{"formula": "Ir1 Mg2 Zn2", "sg": "C2/c, monoclinic", "xc": "r2SCAN", "closest atom–atom distance [Å]": 2.594}
{"formula": "Ag2 Ba2 Ca1 S4", "sg": "C2/m, monoclinic", "xc": "HSE06", "closest atom–atom distance [Å]": 2.540}
{"formula": "Ag2Cr2SiS6", "sg": "C2/m", "xc": "r2SCAN", "remark": "not the ground state", "closest atom–atom distance [Å]": 2.295}
{"formula": "Sr2Au3Ag", "sg": "Cm", "xc": "r2SCAN", "closest atom–atom distance [Å]": 2.760}
{"formula": "La6 Ru2 Zn1", "sg": "C2/m, monoclinic", "xc": "r2SCAN", "closest atom–atom distance [Å]": 2.415}
{"formula": "aluminum telluride (Al2Te3)", "sg": "Cc, monoclinic", "xc": "HSE06", "closest atom–atom distance [Å]": 2.546}
{"formula": "MgHg2SeTe2", "sg": "Cm", "xc": "HSE06", "closest atom–atom distance [Å]": 2.569}
{"formula": "Ga2 In2 S3 Se3", "sg": "C2, monoclinic", "xc": "PBEsol", "closest atom–atom distance [Å]": 2.381}